Simulation summary

| formula | space group | system | theory | remark | result |
|---|---|---|---|---|---|
| otherwise clean Si(001)-2×1 | - | reaction Cl* + H* → HCl(g) (recombinative desorption) at neighbouring atoms of two dimers in one row (Si-Cl and C-H), 2.36 nm² cell | r2SCAN+rVV10 | this method missed its lab check on barriers; a higher saddle may lie on the way; a state with two lone dangling bonds may have a lower, spin-polarized form; other bonds change too; the surface rearranged as it relaxed | E<sub>a</sub> 2.60 eV; reverse barrier from the adsorbed products 0.02 eV; max(E<sub>j</sub> − E<sub>i</sub>) over all states i and later states j of the reaction path, including the desorbed state 2.87 eV |
| splitting of chemisorbed SiBr<sub>3</sub> into adsorbed SiBr<sub>2</sub> and a bromine adatom on Si-terminated WSi<sub>2</sub>(112) with the tetragonal structure | - | - | harmonic transition-state theory on RPBE//rev-vdW-DF2 | the saddle has no imaginary mode on a rigid slab; the saddle is mainly another motion than the bond's breaking | log10 k<sub>fwd</sub> (s⁻¹) at 200 °C 7.2; log10 k<sub>fwd</sub> (s⁻¹) at 300 °C 8.1; log10 k<sub>fwd</sub> (s⁻¹) at 400 °C 8.7; common logarithm of the rate constant of the back reaction in s⁻¹ per site, at 300 °C and unit coverages 5.1 |
| InGaZnO<sub>4</sub> in the amorphous state | - | O atom (bonded to 1 In, 1 Ga and 1 Zn; 3.28 Å from the defect) at an O vacancy (charge +2; the missing O was bonded to 3 In and 1 Zn; nearest metals In at 2.1 Å, Zn at 2.2 Å, In at 2.4 Å, In at 2.9 Å and Ga at 3.0 Å) | r²SCAN | such values missed their lab check; a learned potential made the glass | ¹⁷O quadrupole coupling constant (C_Q) 5.17 MHz; quadrupolar asymmetry parameter η<sub>Q</sub> 0.24 |
| dissociation of adsorbed Al(N(CH<sub>3</sub>)<sub>2</sub>)2Br into adsorbed Al(N(CH<sub>3</sub>)<sub>2</sub>)2 and Br on Al-terminated Al<sub>3</sub>Ta(110) | - | - | r2SCAN+rVV10//rev-vdW-DF2 | the same calculation in rev-vdW-DF2 missed its lab check; the top lies below the separated reactants or products | E<sub>a</sub> from the adsorbed reactant 0.62 eV; E<sub>a</sub>,app (from the gas-phase reactant) -2.74 eV |
| zircon-type HfO<sub>4</sub>Si | - | V<sub>O</sub>-V<sub>O</sub> associate, in its lowest form at each charge | r²SCAN | the supercell may bias an open shell's anisotropy; not checked against measurements | strain derivative of the defect formation energy, dE_f/dε, for biaxial tension in the (001) plane, q = +1, E<sub>F</sub> at the VBM -10 meV/%; strain derivative of the defect formation energy for uniaxial stress along [100] (tensile strain positive), charge state +1, E<sub>F</sub> at the VBM, minimum over defect orientations -33 meV/%; formation energy change per unit tensile strain under [100] uniaxial stress, highest value over orientations, q = +1, E<sub>F</sub> at the valence band maximum 24 meV/% |
| clean Mo(110) surface | - | reaction Mo(CO)6 → Mo(CO)5* + CO* at a full inhibitor layer of methanesulfonic acid (bound by MeSO3H → CH3SO3* + ½ H2; 5.9 per nm²), less one molecule per cell,, 1.54 nm² cell | rev-vdW-DF2//r2SCAN+rVV10 | not checked against measurements; the reference layer relaxed to a lower form | E(adsorbed products) − E(separated reactants) 0.33 eV |
| orthorhombic Pbcn HfO<sub>2</sub> | - | stress-free | HSE06 on r2SCAN+rVV10 geometries | not checked against measurements | highest occupied energy level vs. that of the polar Pca2_1 polymorph, aligned on the anions -0.39 eV; CBM relative to the polar Pca21 phase's CBM, anion-aligned 0.00 eV |
| single gas-phase pair of neutral Fe and As atoms | - | lowest electronic state found, relative to the separate atoms | scalar-relativistic CCSD(T) | not checked against measurements | two-body interaction energy at 1.6 Å separation 4.753 eV; two-body interaction energy at 1.8 Å separation 0.791 eV; two-body interaction energy at 2 Å separation -0.693 eV |
| Si at the Σ5 symmetric tilt grain boundary on the (210) plane with [001] tilt axis in fcc Rh | - | substituting for Rh 1.2 Å from the boundary plane, one solute atom per 0.81 nm² | r²SCAN | this method missed its lab check | energy of the segregated solute minus that of the solute on a substitutional site in bulk Rh -0.92 eV |
| amorphous phase of In-Ga-Zn-O with 5:1:6 cation stoichiometry | - | In atom (bonded to 6 O and 1 H; to 6 O without the defect; 2.23 Å from the defect) at interstitial H (charge -1; as H on metal; nearest metals Zn at 1.9 Å, In at 2.0 Å, In at 2.2 Å, Zn at 3.2 Å and Ga at 3.3 Å) | r²SCAN | such values missed their lab check, which had only other elements; a learned potential made the glass; usually not the lowest form at this charge | QCC C_Q for In-115 -303 MHz; quadrupolar asymmetry parameter η<sub>Q</sub> 0.77 |
| TiO<sub>2</sub> in the rutile structure with Ti partially replaced by Al and Ta (1 and 1, respectively, in 8 formula units) | - | lowest arrangement found, (101) film clamped to the lattice of SnO2, space group P1, the ideal rutile cell's axes, single domain at 0 K and fixed strain | r2SCAN+rVV10 with PBEsol's Born charges and ε∞ | this method missed its lab check; a very soft mode makes the permittivity uncertain normal to the film; for one orientation of the dopants; the cell is polar, so this may be a frozen ferroelectric's response; undoped rutile TiO2 comes out much too soft | smallest principal static dielectric constant ε<sub>s</sub>,min 69.2; intermediate principal static dielectric constant 132; static dielectric constant κ along the highest-permittivity principal axis 196 |
| shorted MIM capacitor with a wurtzite Al<sub>0.67</sub>Sc<sub>0.33</sub>N(0001) dielectric and Pt(111) electrodes | - | 8 cation planes thick, ordered alloy with zigzag chains of the rarer cation, fcc Pt strained to fit the film, abrupt single-domain model, with 2/3 N added for each outermost cation at its top interface, at the bottom electrode | r2SCAN+rVV10 | this method missed its lab check; an electrode reconstructed; includes any change in the interface's bonding | Φ<sub>n</sub>(P away from electrode) − Φ<sub>n</sub>(P toward electrode) -0.32 eV; Δφ<sub>Bn</sub> on switching P from pointing toward the electrode to pointing away from it, scaled to the thick-film limit -0.32 eV; effective screening length of the electrodes -0.013 Å |
| interstitial Co in amorphous SiOCN containing 11% H | - | charge +1, mean over cells | r2SCAN+rVV10 on r2SCAN geometries | not checked against measurements; the glass is a bond-switching model | overall barrier to travel 10 Å from the most stable position 1.18 eV |
| clean Si(001)-2×1, with its top layer of Ge | - | reaction GaCl(g) → GaCl* (adsorption of a growth species), 2.36 nm² cell | rev-vdW-DF2//r2SCAN+rVV10 | not checked against measurements | adsorbate binding energy E<sub>b</sub> (negative if bound) -1.10 eV |
| hydrolytic scission of the Si–O linkage of Si(NHSiH<sub>3</sub>)<sub>2</sub>(OH)-OSiH<sub>3</sub>, a molecular model of silicon oxynitride, facilitated by H<sub>3</sub>PO<sub>4</sub> in aqueous medium | - | 3 further explicit waters, etchant at 1 mol/L, associative path | PBE0-D3(BJ)/SMD//B3LYP-D4 | this method missed its lab check | relative free energy of the product complex (PC) at 25 °C, with the sum of the isolated reactants set to zero 27.9 kJ mol⁻¹ |
| HN(CH<sub>3</sub>)<sub>2</sub>(ads) on Al<sub>3</sub>Sc(111) with Al/Sc termination | - | - | RPBE//rev-vdW-DF2 | the same calculation in rev-vdW-DF2 missed its lab check on binding energies | Gibbs free energy change on adsorption (harmonic) at 200 °C and 10 Pa 0.78 eV; Gibbs free energy change on adsorption (harmonic) at 300 °C and 10 Pa 1.02 eV; Gibbs free energy change on adsorption (harmonic) at 400 °C and 10 Pa 1.26 eV |
| the 180° domain wall on (010) in polar orthorhombic (Pca21) ZrO2 | - | with the tetragonal pattern reversed and the polar layers shifted by half a cell, strained across the polar axis by +3% along a and 0% along b | HSE06 on r2SCAN+rVV10 geometries | not checked against measurements | areal energy density of the domain wall 284.9 mJ/m²; rigid-wall hopping barrier for one step, O staying in its cation tetrahedron 225.5 mJ/m² |
| Si | Fd-3m | ordered alloy with Ge substituting for 1 of 32 Si atoms, neutral Si31Ge cell of symmetry I-43m, in tension along [111], other stresses relaxed | r²SCAN | - | transverse strain along [1-10] at 1% tensile strain -0.2 %; transverse strain along [1-10] at 2.5% tensile strain -0.4 %; transverse strain along [1-10] at 5% tensile strain -0.7 %; transverse strain along [1-10] at 7.5% tensile strain -1.0 %; transverse strain along [1-10] at 10% tensile strain -1.2 %; transverse strain along [1-10] at 12.5% tensile strain -1.4 % |
| AlMe3 adsorbed on bare Ti(0001) | - | coverage 0.84 per nm², intact | r2SCAN+rVV10 | the slab's magnetism is unchecked; the slab's magnetism is probably much exaggerated; at best metastable, as a reacted form is lower in r2SCAN+rVV10 | energy cost of deforming the surface to its adsorbed geometry 0.32 eV; adsorbate distortion energy 3.29 eV; ΔE<sub>int</sub> of the deformed adsorbate and slab -5.98 eV; nonlocal dispersion contribution to the adsorption energy -0.51 eV |
| amorphous phase of In-Ga-Zn-O with 3:1:1 cation stoichiometry | - | O atom (bonded to 4 In at 2.13 to 2.35 Å), defect-free, quenched sample 3 | r²SCAN | such values missed their lab check; a learned potential made the glass | ¹⁷O quadrupole coupling constant (C_Q) 1.12 MHz; quadrupolar asymmetry parameter η<sub>Q</sub> 0.89 |
| gas-phase reaction AlH2(CH3CH(CH3)O) → AlH2(CH3) + CH3CHO | - | - | PBE0-D3(BJ) | not checked against measurements | reaction enthalpy at 298 K 176.1 kJ mol⁻¹; ΔS<sub>rxn</sub> (298 K, 1 bar) 186 J/(mol K) |
| insertion channel of the gas-phase SiH<sub>2</sub> + YCl<sub>3</sub> reaction leading to Y(SiH<sub>2</sub>Cl)Cl<sub>2</sub> | - | - | ωB97M-V//ωB97X-D3(BJ) | this method missed its lab check on transition metals' reaction enthalpies; the bond is only partly broken in the product | enthalpy of reaction at 298 K -154.7 kJ mol⁻¹; free enthalpy of reaction Δ<sub>r</sub>G at 100 °C and 1 bar -99.3 kJ mol⁻¹; free enthalpy of reaction Δ<sub>r</sub>G at 200 °C and 1 bar -84.1 kJ mol⁻¹; free enthalpy of reaction Δ<sub>r</sub>G at 300 °C and 1 bar -69.1 kJ mol⁻¹; free enthalpy of reaction Δ<sub>r</sub>G at 400 °C and 1 bar -54.2 kJ mol⁻¹ |
| electron-attachment-induced OH loss from gas-phase RuCl(OH) giving RuCl⁻ | - | - | CCSD(T)//ωB97X-D3(BJ) | not checked against measurements | thermodynamic threshold (T = 0 K) 2.36 eV |
| interstitial-type H defect in an electrode/dielectric/electrode stack of Pt(111) and amorphous HfO<sub>2</sub> | - | 1.9 Å from the electrode's outer plane at interface 1, 9.9×10¹³ per cm² | PBEsol | one site in one model; not checked against measurements | E<sub>f</sub> at the electrode's E<sub>F</sub> (H<sub>2</sub> molecule reference) -1.00 eV |
| RuO(C<sub>6</sub>H<sub>6</sub>)* dissociation into RuO* and C<sub>6</sub>H<sub>6</sub>* on Ru(10-15) | - | - | optB88-vdW//rev-vdW-DF2 | this method puts whole depositions too far uphill; a bond is so stretched that an adsorbate may be little more than its pieces | reaction energy relative to isolated adsorbed species, without coadsorbate interactions -0.38 eV |
| near-interfacial Si DB (three back bonds to C) with added H in a stack of SiO<sub>2</sub> on (11-20)-face 4H-SiC | - | 0.8 Å into the 4H-SiC from interface 1 | r²SCAN | one site in one model; this method missed its lab check | Si-H bond distance, charge state 0 1.475 Å; harmonic-approximation Si-H stretch wavenumber ν̃ at q = 0 2265 1/cm; Si-H stretch wavenumber with anharmonic correction, charge 0 2200 1/cm; harmonic Si–D stretching frequency, charge state 0 1629 1/cm; anharmonic ν(Si-D), q = 0 1596 1/cm |
| Zn/Si co-substituted wurtzite GaN with cation-site fractions of 12.5% Zn and 12.5% Si | - | stress-free, one quasi-random Ga36Zn6Si6N48 cell | HSE06 | not checked against measurements | piezoelectrically stiffened longitudinal sound velocity along the c axis 8.23 km/s |
| amorphous SiO<sub>2</sub> with 4.1 OH per 100 Å² of surface | - | reaction O-H* + Ru(EtCp)(dmpd) → O-Ru(EtCp)* + Hdmpd (Ru(EtCp)(dmpd) = (2,4-dimethylpentadienyl)(ethylcyclopentadienyl)ruthenium) at a full inhibitor layer of acetic acid (bound by AcOH + OH* → C2H3O2* + H2O; 3.4 per nm²), less one molecule per cell,, 1.45 nm² cell, gas at 10 Pa | transition-state theory on rev-vdW-DF2//r2SCAN+rVV10 | not checked against measurements; one patch of a glass that a learned potential made; the slab has a lower form; with estimated vibrations | Arrhenius E<sub>a</sub> of the reaction from the adsorbed state at 250 °C 1.39 eV; log10 k<sub>fwd</sub> (k<sub>fwd</sub> in s⁻¹, adsorbed reactant) at 250 °C 0.2; log10 of the reverse rate constant in s⁻¹ at 250 °C 4.2; E<sub>a</sub>,des of the gaseous product at 250 °C (Arrhenius) 1.20 eV; log10(k<sub>des</sub>/s⁻¹) of the gaseous product at 250 °C 8.1; log10 of the reactive sticking probability at 250 °C -13.0 |
| aqueous Si(OH)<sub>3</sub>-CH<sub>2</sub>SiH<sub>3</sub> + HF<sub>2</sub>⁻ reaction (Si-C bond broken, SiC or SiCO cluster model) | - | 6 further explicit waters, etchant at 1 mol/L, associative path | ωB97M-V/SMD//B3LYP-D4 | this method missed its lab check | Gibbs free energy barrier at 25 °C (largest rise from the reactants or any preceding minimum) 151.1 kJ mol⁻¹; per-bond log10 TST rate (rate in s⁻¹) for 1 M etchant at T = 25 °C -13.7; per-bond log_10(k<sub>TST</sub>/L mol⁻¹ s⁻¹) at 25 °C in the dilute limit -13.7 |
| gas-phase reaction Zr(OEt)4 → Zr(OH)(OEt)3 + C2H4 | - | - | r2SCAN-D4//PBE0-D3(BJ) | not checked against measurements | ΔH^‡(298 K), single step 257.5 kJ mol⁻¹ |
| polar o-ZrO<sub>2</sub> with 3.12% of the cations replaced by Mg and 1.56% of the O sites left vacant as compensation | - | (001) film at 0% biaxial strain, one quasi-random Zr31MgO63 cell, uniform polarization reversal through the tetragonal structure | r²SCAN | the same calculation in r2SCAN+rVV10 missed its lab check; real films switch at far lower fields | E<sub>c</sub>,int from the path's maximum slope, forward direction 8.5 MV/cm; intrinsic coercive field from max. dE/dP along the path, backward switching 6.9 MV/cm |
| transition structure for the gas-phase insertion reaction between SiH<sub>2</sub>Cl<sub>2</sub> and SiCl<sub>2</sub> to give SiHCl<sub>2</sub>SiHCl<sub>2</sub> | - | singlet path | ωB97X-D3(BJ) | - | modulus of the imaginary frequency ω‡ 494 1/cm; q<sub>Hirshfeld</sub> (first reactant fragment) 0.00 e |